DFT results

## Ti₉O₂N₈ [P-1, #2], (114) facet
r2SCAN meta-GGA results
work function: 2.84 eV

## ScVN [P4/nmm], (110) surface
r2SCAN meta-GGA results
work function: 3.05 eV